Simulation summary

We ran HSE06 on Ca2BeP2 (#122) and found that its net moment is 0.0 μB/atom.
We ran r2SCAN on GdPd2Pb (#225) (remark: the magnetic order is undecided) and found that its net moment is 0.0 μB/atom.
We ran r2SCAN on La2AcS4 (I-42d) and found that its net moment is 0.0 μB/atom.
We ran r2SCAN on Ni6AlTe2 (#107) and found that its net moment is 0.0 μB/atom.
We ran HSE06 on La3LuZn3Ta2O14 (P321) and found that its net moment is 0.0 μB/atom.
We ran r2SCAN on DyAuGe (#186) (remark: 4f moments left out) and found that its net moment is 0.0 μB/atom.
We ran r2SCAN on Mn3FeSb4 (#194) and found that its net moment is 1.7 μB/atom.
When C2N4S2 (#12) is calculated with rev-vdW-DF2, the net moment is 0.0 μB/atom.